Computed values

| crystal | symmetry | functional | states at the Fermi level [per eV per atom] |
|---|---|---|---|
| Ge1 Pd1 V6 | Pm-3, cubic | DFT-r2SCAN | 1.15 |
| Er2Mo2C3 | C2/m | DFT-r2SCAN | 0.35 |
| Bi1 Sr6 Zn2 | Immm, orthorhombic | DFT-r2SCAN | 0.58 |
| CaPdNpSe3 | P21/m | DFT-r2SCAN | 0.24 |
| Al2 Cu1 Zr4 | I4mm, tetragonal | DFT-r2SCAN | 0.67 |
| Co5 Ni1 Te12 | C2/m, monoclinic | r²SCAN+rVV10 | 0.40 |
| fluorite-type PtSn2 | Fm-3m | DFT-r2SCAN | 0.30 |
| Ba2PdPt3Ge4 | P-4m2 | DFT-r2SCAN | 0.48 |
| Mo6 S8 Sc1 | R-3, rhombohedral | DFT-r2SCAN | 0.32 |
| nevskite (BiSe) | P-3m1, trigonal | r²SCAN+rVV10 | 0.057 |
| Sr3In | P4/mmm | DFT-r2SCAN | 0.72 |
| Ba1 Pt4 Sr1 | F-43m, cubic | DFT-r2SCAN | 0.63 |
| TmRh4B4 | Ccce | DFT-r2SCAN | 0.40 |
| La2PtCu3Ge4 | P-4m2 | DFT-r2SCAN | 0.33 |
| Pd8Si | I4/mmm | DFT-r2SCAN | 1.11 |
| Sc2IrGe2 | C2/m | DFT-r2SCAN | 0.41 |
| Ac2AgOsO8 | P-1 | DFT-r2SCAN | 0.19 |
| Ba3 Pt2 | R-3c, rhombohedral | DFT-r2SCAN | 0.52 |
| Co1 Mn4 Pt15 | P4/mmm, tetragonal | DFT-r2SCAN | 0.76 |
| Co1 Nd1 Sb2 | P4/nmm, tetragonal | DFT-r2SCAN | 0.39 |
| Al1 Mn1 Zr1 | Imma, orthorhombic | DFT-r2SCAN | 0.68 |
| FeGeAsO | Pmc21 | DFT-r2SCAN | 0.27 |
| Ge1 Rh3 V2 | Cmmm, orthorhombic | DFT-r2SCAN | 0.45 |
| Co1 Pd1 Sn4 | R-3m, rhombohedral | DFT-r2SCAN | 0.33 |
| Ba3 Ir1 Ni1 O9 Ru1 | P-3m1, trigonal | r²SCAN+U | 0.33 |
| Cu2 F1 S1 | Imma, orthorhombic | DFT-r2SCAN | 0.45 |
| Bi1 Ge2 Te3 Y6 | C2/m, monoclinic | r²SCAN+rVV10 | 0.20 |
| Ag1 Al3 Cu4 La2 | P-4m2, tetragonal | DFT-r2SCAN | 0.65 |
| LaY4As5 | C2/m | r²SCAN+rVV10 | 0.073 |
| XA-type Fe2NiAl | - | DFT-r2SCAN | 0.31 |
| Ga3 N3 Nb2 Zr4 | C2/c, monoclinic | DFT-r2SCAN | 0.44 |
| Ca3Ni8Pd | R-3m | DFT-r2SCAN | 0.61 |